| Formula | Symmetry | Case | Theory | Remark | Result |
|---|---|---|---|---|---|
| ordered Si<sub>0.5</sub>Ge<sub>0.5</sub>SSe | P2<sub>1</sub> | - | GLLB-SC | doubtful | directionally averaged hole effective mass (harmonic mean) 2.038 m_e |
| BaSb<sub>2</sub>AlGaO<sub>7</sub> | R3 | - | DFT-LDA | - | directionally averaged hole effective mass (harmonic mean) 1.614 m_e |
| Re$_{2}$STe$_{3}$ | P$\bar{1}$ | - | rVV10 | - | directionally averaged hole effective mass (harmonic mean) 0.542 m_e; VRH shear modulus G 28.05 GPa; modulus of elasticity (Hill average) 70.24 GPa; VRH Poisson's ratio 0.252 |
| Ba<sub>3</sub>SrPBr<sub>5</sub> | Imm2 | - | r2SCAN meta-GGA | doubtful | directionally averaged hole effective mass (harmonic mean) 5.720 m_e |
| YSiTe<sub>3</sub> | P-31m | isolated sheet, 3-layer slab | rVV10 | - | directionally averaged hole effective mass (harmonic mean) 0.261 m_e |
| Li$_{2}$Al$_{2}$Se$_{3}$S | C2 | - | HSE06 hybrid DFT | - | directionally averaged hole effective mass (harmonic mean) 0.625 m_e; mixing energy relative to LiAlS<sub>2</sub> and LiAlSe<sub>2</sub> in the I-42d structure 3.584 meV/atom |
| Na<sub>2</sub>PtTe<sub>2</sub> | Cmc2<sub>1</sub> | - | r2SCAN+SOC | - | directionally averaged hole effective mass (harmonic mean) 0.788 m_e |
| TiP<sub>2</sub>O<sub>6</sub>F<sub>2</sub> | P-3 | - | rVV10 | doubtful | directionally averaged hole effective mass (harmonic mean) 3.565 m_e |